DFT results

When an In atom (bonded to 6 O; 3.84 Å from the defect) at an O vacancy holding one H (charge +1; as H on metal; the missing O was bonded to 2 In and 2 Zn; nearest metals Zn at 1.9 Å, In at 2.2 Å, In at 2.3 Å, Zn at 2.7 Å and In at 3.8 Å) in amorphous In-Zn oxide (In:Zn = 5:1) is calculated with r²SCAN (remark: such values missed their lab check, which had only other elements; a learned potential made the glass), the quadrupole coupling C_Q of ¹¹⁵In is -117 MHz and the field-gradient asymmetry η is 0.83. When an In atom (with a share of the trapped electrons; neighbours O at 2.09, 2.13 and 2.23 Å; nearest metal In at 2.83 Å; 3.17 Å from the defect) at interstitial H (charge -1; as a hydroxyl; nearest metals In at 2.8 Å, In at 2.9 Å, Ga at 2.9 Å, In at 3.0 Å and In at 3.1 Å) in amorphous indium gallium oxide with an atomic In:Ga ratio of 2:1 is calculated with r²SCAN (remark: such values missed their lab check, which had only other elements; a learned potential made the glass; metals trap two of the electrons, and in HSE06 such forms are almost never as stable as charge +1; includes a lasting rearrangement of the glass), the quadrupole coupling C_Q of ¹¹⁵In is -373 MHz and the field-gradient asymmetry η is 0.42. When an In atom (bonded to 6 O; to 5 O without the defect; 3.36 Å from the defect) at interstitial H (charge +1; as a hydroxyl; nearest metals Zn at 2.4 Å, In at 2.6 Å, In at 2.8 Å, In at 2.8 Å and In at 3.4 Å) in amorphous In-Zn oxide (In:Zn = 2:1) is calculated with HSE06 on r2SCAN geometries (remark: such values missed their lab check, which had only other elements; a learned potential made the glass; includes a lasting rearrangement of the glass; the sign means little, as η is near 1), the quadrupole coupling C_Q of ¹¹⁵In is 226 MHz. We ran LAK on r2SCAN geometries on an In atom (bonded to 5 O; to 6 O without the defect; 3.96 Å from the defect) at interstitial H (charge +1; as a hydroxyl; nearest metals Ga at 2.4 Å, In at 2.6 Å, Ga at 2.7 Å, Ga at 3.1 Å and Ga at 3.2 Å) in amorphous multicomponent oxide with In, Ga and Zn cations in a mole ratio of 3:2:1 (remark: such values missed their lab check, which had only other elements; a learned potential made the glass; includes a lasting rearrangement of the glass) and found that its quadrupole coupling C_Q of ¹¹⁵In is 404 MHz.